Calculated properties

WC gives rhombohedral LaNiAl₄Ge₂ (R3̄m) a density of states within about 0.2 eV of the Fermi energy of 0.236 states/eV per atom.